1. the Σ9 (111)/(-1-15)[1-10] asymmetric tilt grain boundary in diamond-cubic Si: r2SCAN (remark: from thin grains and few k-points, so it can be tenths of an eV off) theoretical energy gap Eg 0.89 eV